r2SCAN meta-GGA predicts that potassium yttrium niobium fluoride (KYNb6F18) (#146) has a cell volume per atom of 15.5 A^3/atom.

r2SCAN meta-GGA predicts that barium iridium oxide (Ba2Ir3O8) (#12) has a Pugh's ratio B/G of 3.52, a longitudinal elastic wave velocity (v_l) of 4.49 km s⁻¹, a transverse wave speed c_T of 2.04 km s⁻¹, a mean sound velocity v_m of 2.30 km s⁻¹, a Debye temperature (Θ_D) of 276 K and a κ_min of 0.78 W/m·K.

r2SCAN meta-GGA gives Fe2ZnAl3 (P4/mmm) (remark: With all its spins parallel, the crystal lies 73 meV per spin above this order in r2SCAN, which is far less than in the model. So its spins don't follow the model, and none of these values can be relied on) a T_N of 580 K, a magnetic ordering temperature in the mean-field approximation of 927 K, a Weiss temperature θ_W of -1250 K, an energy width of the spin-wave spectrum of 427 meV and a maximum magnon velocity of 120 km s⁻¹.

r2SCAN meta-GGA predicts that radium iridium oxide (Ra3IrO6) (#12) has a cell volume per atom of 17.9 A^3/atom.

r2SCAN meta-GGA predicts that intermetallic YScPt4Al2 (#187) has a calculated band gap of 0.00 eV.

HSE06 hybrid DFT gives Ga4CdSb4S (#160) a calculated E_g (direct) of 0.76 eV, a calculated fundamental gap including spin–orbit effects of 0.52 eV and a calculated direct band gap with SOC of 0.52 eV.

r2SCAN meta-GGA predicts that intermetallic Y4Pt3 (#148) has a cell volume per atom of 23.4 A^3/atom.

r2SCAN meta-GGA gives strontium indium tin oxide (Sr2InSnO6) (#14) an In quadrupolar coupling magnitude of 24.8 MHz, a position of the highest-frequency peak in the indium NQR spectrum of 4.07 MHz, a tin electric field gradient (V_zz) of 1.31 ×10²¹ V/m² and an EFG asymmetry (Sn) of 0.18.

r2SCAN meta-GGA predicts that palladium chromium selenide (PdCr2Se4) (#227) has a minimum palladium–selenium bond distance d_min of 2.47 Å and a minimum chromium–selenium bond distance d_min of 2.52 Å.

r2SCAN meta-GGA predicts that plutonium osmium phosphide (PuOs4P12) (#204) has a mean Pu Bader volume of 19.0 Å^3, a mean Os Bader volume of 16.3 Å^3 and a mean P Bader volume of 15.0 Å^3.

r2SCAN meta-GGA predicts that Co2FeGa (P4/mmm) has a bulk modulus B of 185 GPa.

HSE06 hybrid DFT predicts that K10O3Br4 (#139) has a calculated E_g (direct) of 2.19 eV and a calculated fundamental gap including spin–orbit effects of 2.19 eV.